DFT results

rhombohedral H4 Hf1 Zr1 (R-3m)
functional: PET-MAD-S 1.6 (machine-learned potential)
atomic volume: 9.0 A^3/atom

rhombohedral Hg1 O2 Sb1 (R-3m)
functional: DFT-PBEsol
remark: doubtful: it relaxed to a cell whose proportions differ from the given one's by over 8%
atomic volume: 19.3 A^3/atom